Y2Pt4InGa (P-3m1), (10-10) surface, 3.8 Å film / HSE06 / work function Φ 3.7 eV